Calculated properties

With DFT-HSE06, we obtain for a Si atom occupying a C lattice site (Si_{C}) (next to 6 V) in rhombohedral Ta2Nb2V3C7 (tantalum niobium vanadium carbide) [R-3m] (x_Si = 14.3%) an electronic density of states near the Fermi level (within about 0.4 eV) of 0.408 states/eV per atom.
Calculations on the (1 0 0) surface of orthorhombic PdAg2 intermetallic [Pnma] (11.5 Å thick film) with EAM (force field) yield a γ_surf of 1.32 J m-2.
Calculations on the (0 0 1) surface of tetragonal SnGe2 (tin germanide) [I4_1/amd] (d_slab = 13.5 Å, hydrogen termination) with DFT (LDA) yield a surface energy referenced to the bulk and molecular H2 of 0.199 J m-2.
Calculations on rhombohedral HfZr2NbN4 (hafnium zirconium niobium nitride) [R3m] with MACE-MPA-0 (machine-learned potential) yield a K0 of 270 GPa.
Calculations on a F atom occupying an O lattice site (F_{O}) (site 7 of 8) in monoclinic CaLa3Ti4O12 (calcium lanthanum titanium oxide) [Pm] (substituted fraction x = 1/24) with r2SCAN+D3(BJ)-ATM yield an energy of substitution of 1.11 eV.
With DFT (LDA), we obtain for the (010) surface of Ba2Au6AgZn [C2/m] (13.8 Å film) an electronic density of states near the Fermi level (within about 0.2 eV) of 0.329 states/eV per atom.
With r2SCAN+D3(BJ)-ATM, we obtain for the (1 0 0) surface of tetragonal InGaAs2 (indium gallium arsenide) [P-4m2] (14.5 Å thick film) a γ_surf of 0.72 J m-2.
With AM05, we obtain for the (11-20) surface of AgIn3 [P-6m2] (9.7 Å film) (remark: doubtful: the cells may differ in a second way, such as a distortion that only some of them made, so their differences needn't come from the stated change) a vacuum work function of 3.75 eV.
With DFT-PBEsol, we obtain for RuIr3Co2 [P-1] (remark: not the ground state) a unit cell dimension a of 2.655 Å, a cell length b of 4.518 Å, a cell length c of 6.950 Å, a density of 17.16 g/cm3, a mean distance to the closest neighbouring atom of 2.579 Å and an average distance from Ru to its 12 nearest neighbors of 2.600 Å.
Calculations on the (0 1 0) surface of orthorhombic Co3Si (cobalt silicide) [Cmcm] (3.7 Å thick film) with DFT-HSE06 (remark: doubtful: the cells may be in different spin or electronic states, so their differences needn't come from the stated change) yield an electronic density of states near the Fermi level (within about 0.2 eV) of 0.170 states/eV per atom, a spin polarization ratio near the Fermi energy of 56.20 % and a maximum site-projected spin moment of 1.825 μ_B.
Calculations on a neutral Si vacancy (V_{Si}) in tetragonal Cd2SnSiAs4 [I-42m] (periodic cell with 32 atoms) with DFT-PBEsol yield an electronic density of states near the Fermi level (within about 0.4 eV) of 0.347 states/eV per atom.
Calculations on tetragonal TaMo5Mn2Ru4 intermetallic [I4mm] with DFT-PBEsol yield a formation energy from the elements of 0.08 eV per atom.